Calculated properties

| compound | symmetry | functional | result |
|---|---|---|---|
| C4H11N2O6P | P21, no. 4 | r²SCAN+rVV10 | mh* along b 5.7 m0; hole effective mass along [100] 6.8 m0; c-axis hole effective mass 18 m0 |
| BiMnSe2Br | C2/m, no. 12 | r²SCAN+rVV10 | hole effective mass along [100] 0.48 m0; mh* along b 0.57 m0; c-axis hole effective mass 4.4 m0 |
| Li3SrP2 | C2/m | r²SCAN | mh* along b 0.28 m0; effective mass of holes along c* 0.86 m0; hole effective mass along [100] 2.3 m0 |
| NaCrAs2O7 | C2, no. 5 | r²SCAN+U | mh* along b 8.6 m0; m* of holes at 9° from the a-axis 8.8 m0; hole effective mass at 9° from the c* axis 24 m0 |